SiSTe (R-3m), biaxial ε_∥ = +1.5%, (0001) plane by r²SCAN+D3(BJ) -> min. optical phonon freq. at Γ (imag. as negative) 24.30 1/cm
TaAs (I41md), at 8 GPa by PET-OMAD-S (machine-learned potential) -> mean atomic volume 16.4 A^3/atom
CaCu4Sn (F-43m) by DFT-PBEsol (remark: without LO-TO splitting) -> highest-frequency Γ mode without LO–TO splitting 266 1/cm
BeCdSe2 (Pmn2_1) by BLYP -> electron effective mass m* 0.15 m_0
SrMgCu (P4/nmm) by DFT-r2SCAN -> mean atomic volume 26.3 A^3/atom
CuSi (Immm) by DFT-HSE06 -> min. optical phonon freq. at Γ (imag. as negative) 66.80 1/cm
TaNbMn2 (P4/mmm) by DFT-PBEsol (remark: without LO-TO splitting) -> highest-frequency Γ mode without LO–TO splitting 284 1/cm
PtMnS4 (P2/m) by r²SCAN+rVV10 (remark: not the ground state; without LO-TO splitting) -> highest-frequency Γ mode without LO–TO splitting 359 1/cm
delta-Pd2Al3 (P-3m1), at 1.5 GPa by DFT-PBEsol (remark: without LO-TO splitting) -> highest-frequency Γ mode without LO–TO splitting 346 1/cm
Sc2GeSe (R-3m) by PET-MAD-S 1.6 (machine-learned potential) -> E_form -1.42 eV per atom
β-sodium azide by MS2 (remark: doubtful: it includes the strain energy of another functional's geometry) -> E_form 0.00 eV per atom; vs measured: formation enthalpy = 22 kJ/mol (298 K)
RbAgAsCl6 (C2), same cell size and shape as KAgAsCl6 by r²SCAN+SOC (remark: doubtful: the average over energy may be far from the value at the Fermi level itself, and can even change the other way) -> density of states within about 0.2 eV of the Fermi energy 0.557 states/eV per atom
CaCl2 (calcium dichloride) (Fm-3m) by HSE06+BSE -> index of refraction n at a wavelength of 589 nm accounting for electron-hole attraction 1.951; vs measured: CaCl2 (Pnnm): refractive index = 1.52 (at 589 nm, 298 K)
Cr6O (P-31m) by PET-OMAD-S (machine-learned potential) -> B_0 260 GPa
Li3AgCl4 (I-42m) by HISS (remark: without LO-TO splitting) -> highest-frequency Γ mode without LO–TO splitting 375 1/cm
Pt2Ag (P-3m1) by DFT-r2SCAN -> mean atomic volume 15.8 A^3/atom